Computed values

B1 yttrium arsenide, (001)-oriented surface, 11.7 Å thick film / PBE / surface energy: 0.7 J m⁻²
TiZr, (100) film, about 8 Å thick ({11-20} on the underlying hexagonal axes), with Ga for the outermost Ti / PBEsol / vacuum work function: 3.5 eV